A film, in (111) orientation, of Ti3Te (approximately 7 Å thick, with Hf on the outermost Ti sites) was studied in WC, where its DOS within ~0.2 eV of E_F equals 1.018 states/eV per atom. Ba2SiGeTe6 [P1] was studied in MS0, where its ΔE_f equals -0.78 eV atom⁻¹. Within HSE, Al2InAs3 [Cmc21] is found to have a polycrystalline longitudinal sound velocity of 5.216 km/s, a S-wave velocity of the polycrystalline material of 2.936 km/s and a Debye temperature derived from elastic moduli of 334.5 K. Within HISS+SOC, the (11-20) surface of TiTaZnC [R3m] (7.7 Å film) is found to have a workfunction of 3.27 eV. Within GGA-PBEsol, a Hf dopant on a Gd site in GdCu4In [F-43m] (1-in-4 replacement) is found to have a cell length a of 7.116 Å, an average bond length at the dopant site (16 nearest neighbors) of 2.931 Å and a relative change in mean atomic volume of -1.749 %. Within r²SCAN, Mg substituting for Au in CaAuBi [Cmc21] (1 in 8) is found to have a DOS within ~0.4 eV of E_F of 0.267 states/eV per atom. Within HSE, the (100) surface of Zn2AlNO2 [Cmc21] (4.7 Å film) is found to have a surface energy γ of 0.90 J/m2. Within GGA-PBEsol, neutral C on the N site in Ti4C3N [Pm-3m] (32-atom host supercell, chemical potentials taken from the elemental phases) is found to have a defect formation enthalpy ΔH_f of 2.21 eV. Within HSE, RuIn3 [P42/mnm] (remark: doubtful: it includes the strain energy of another functional's geometry) is found to have a ΔE_f of -0.29 eV atom⁻¹. TiSn2PtSe8 [P3m1] was studied in r2SCAN+rVV10, where its cell length a equals 3.736 Å and its unit cell dimension c equals 23.96 Å. A neutral N vacancy (site 4 of 6) in Zr2Ti3NbN6 [Pmm2] (48-atom cell, from the pure elements) was studied in SevenNet-l3i5 (machine-learned potential), where its defect formation enthalpy ΔH_f equals 2.67 eV. A neutral Po vacancy (1-fold site) in PoS [P1] (24-atom cell, S-rich) was studied in r²SCAN (remark: doubtful: it includes the strain energy of another functional's geometry), where its defect formation enthalpy ΔH_f equals 1.42 eV. AuInSe2 [Fmm2] was studied in HSE, where its calculated bandgap equals 2.53 eV. Within HSE, a neutral missing Ge atom (next to 3 Ge and 1 Sn) in ordered Sn0.4Ge0.6 [Cm] (30-site supercell, μ_Sn at the Sn-rich limit) (remark: doubtful: it includes the strain energy of another functional's geometry) is found to have a defect formation enthalpy ΔH_f of 1.54 eV. Within HLE17, ordered Sc0.875Ga0.125N [C2/m] is found to have a calculated largest energy gap near the Fermi level of 0.669 eV and a calculated energy gap between occupied and unoccupied states of 0.669 eV. Within GGA-PBEsol, HgTl2PbBr4 [C2/m] is found to have an incompressibility of 19 GPa. Within HSE12, a film, in (001) orientation, of CuSn2 (≈12-Å-thick layer) is found to have a workfunction of 4.57 eV. the YIr3 (100) surface [C2/m] (slab thickness = 8.6 Å) was studied in r²SCAN, where its surface energy γ equals 2.09 J/m2. Within r²SCAN, Cs2FeNiC6N6 [Fm-3m] is found to have a maximum spin magnetic moment on a single atom of 1.713 Bohr magnetons. Within r²SCAN, a film, in (100) orientation, of CaZn2GaAl (t_film ≈ 10 Å, surface ∥ parent {100}_tet, Cd replacing the outermost Al) is found to have a workfunction of 3.98 eV. Within DD-r2SCANH, a Zn dopant on a Ni site in barium nickelate [P63mc] (1-in-6 replacement) is found to have a calculated largest energy gap near the Fermi level of 1.926 eV, a calculated energy gap between occupied and unoccupied states of 1.359 eV, a M_tot per cell of 2 Bohr magnetons and a maximum spin magnetic moment on a single atom of 0.318 Bohr magnetons. Within HSE, Mg4MnNi7 [Cmm2] (close pair) is found to have a DOS within ~0.4 eV of E_F of 0.318 states/eV per atom and a maximum spin magnetic moment on a single atom of 3.889 Bohr magnetons. cementite-type triiron boride was studied in GGA-PBEsol, where its ΔE_f equals -0.25 eV atom⁻¹. Within r²SCAN, the (110) surface of MgHfNiZn [F-43m] (11.1 Å film) is found to have a DOS within ~0.2 eV of E_F of 0.523 states/eV per atom.